Computed values

crystal & symmetry & case & functional & remark & result \\
\hline
Hf4SSe4Te3 & P1 & - & HSEsol & - & DOS near E$_F$ (about ±0.4 eV) 0.127 states/eV per atom \\
Y$_6$CuBi$_2$ & P31m, no. 157 & substitutional In impurity at the Bi site, 1-in-6 replacement & DFT (PBEsol) & doubtful: two programs disagree under PBEsol & DOS near E$_F$ (about ±0.4 eV) 1.229 states/eV per atom; total magnetization of the cell 7.725 Bohr magnetons \\
In$_2$AlGaSSe$_3$ & Pm, no. 6 & - & mTASK & - & hole effective mass (harmonic mean over directions) 0.494 mₑ \\
LaNiO$_6$At & P312, no. 149 & substitutional Ba impurity at the La site, 1-in-6 replacement & DFT (PBEsol) & - & substitution energy 2.58 eV \\
Y2ScRh3 & Cmmm & (100) surface, 9.4 Å film & DFT (PBEsol) & doubtful & DOS near E$_F$ (about ±0.2 eV) 0.631 states/eV per atom \\
CaNbO$_4$ (1 1 0) & P$\bar{1}$, no. 2 & 7.5-Å-thick slab & hybrid DFT (HSE06) & - & theoretical minimum direct band gap 4.540 eV \\
Zr$_2$Ti$_4$MoN$_7$ (0 0 1) & C2/m, no. 12 & 13.5-Å-thick slab & hybrid DFT (HSE06) & - & DOS near E$_F$ (about ±0.2 eV) 0.376 states/eV per atom \\
ZrSnS2Se2 & Cm & sheet, 1 layer & rev-vdW-DF2 & doubtful & work function Φ 6.25 eV \\